PET-MAD-S 1.6 (machine-learned potential) predicts that rhombohedral ordered Hf$_{0.5}$Zr$_{0.5}$C (R-3m) (+1% isotropic strain within the (0001) plane) (remark: without LO-TO splitting) has a highest zone-center phonon of 656 cm⁻¹. DFT-PBE predicts that Zn3S2Se (P3m1) (remark: without LO-TO splitting) has a highest zone-center phonon of 318 cm⁻¹. RPBE gives marcasite RuP$_2$ (remark: without LO-TO splitting) a highest zone-center phonon of 485 cm⁻¹. MACE-MPA-0 (machine-learned potential) gives monoclinic NbLuO$_4$ (P2$_1$) (remark: without LO-TO splitting) a highest zone-center phonon of 733 cm⁻¹. DFT-PBEsol gives cubic ordered LiMg$_{0.5}$Hg$_{0.5}$ (Fm-3m) (remark: without LO-TO splitting) a highest zone-center phonon of 415 cm⁻¹. SevenNet-0+D3(BJ) (machine-learned potential) gives HfGeO4 (Pc) (remark: without LO-TO splitting) a highest zone-center phonon of 763 cm⁻¹. PET-OMat-S (machine-learned potential) gives Si5GeP8 (Pm) (remark: without LO-TO splitting) a highest zone-center phonon of 532 cm⁻¹. DFT-PBE predicts that MgZn3O4 (Amm2) (-3% uniaxial strain along [010], other dimensions held) (remark: without LO-TO splitting) has a highest zone-center phonon of 579 cm⁻¹. MACE-MPA-0 (machine-learned potential) gives orthorhombic Cu$_2$InNaO$_4$ (Amm2) (remark: without LO-TO splitting) a highest zone-center phonon of 603 cm⁻¹. DFT-PBEsol gives cubic SnCs$_2$I$_6$ (Fm-3m) (remark: without LO-TO splitting) a highest zone-center phonon of 157 cm⁻¹. DFT-PBE predicts that γ-ZrH (remark: without LO-TO splitting) has a highest zone-center phonon of 1302 cm⁻¹. PW91 predicts that In2PAs (P-4m2) (+2% biaxial strain in the (110) plane) (remark: without LO-TO splitting) has a highest zone-center phonon of 276 cm⁻¹. PET-OMat-S (machine-learned potential) gives trigonal PbSi$_7$C$_8$ (P3m1) (at 5 GPa) (remark: without LO-TO splitting) a highest zone-center phonon of 920 cm⁻¹. DFT (LDA) predicts that monoclinic Al$_2$ScYN$_4$ (P2/m) (-1% isotropic strain within the (001) plane) (remark: without LO-TO splitting) has a highest zone-center phonon of 705 cm⁻¹. PET-MAD-S 1.6 (machine-learned potential) predicts that AuCu3-type Sn$_3$La (under uniaxial strain of +1.5% in the [001] direction) (remark: without LO-TO splitting) has a highest zone-center phonon of 127 cm⁻¹. PET-MAD-S 1.6 (machine-learned potential) gives cubic ordered Ge$_{0.125}$Si$_{0.875}$ (P-43m) (-1.2% isotropic strain within the (001) plane) (remark: without LO-TO splitting) a highest zone-center phonon of 508 cm⁻¹.